First-principles data

Q: What does HSE06 give for bixbyite In2O3 (In position, site symmetry S6)?
A: The separation between the indium atom and each of its 6 nearest oxygen atoms is 2.18 angstrom and the In–O stretching force constant for the 6 nearest O neighbors is 4.2 eV/Å².